Formula; Symmetry; Theory; Undoped Seebeck coefficient (300 K) [μV/K]; Undoped Seebeck coefficient (600 K) [μV/K]; Undoped Seebeck coefficient (900 K) [μV/K]
Ba4VN4; P-1; HSE06 with spin–orbit coupling; -67; -15; 0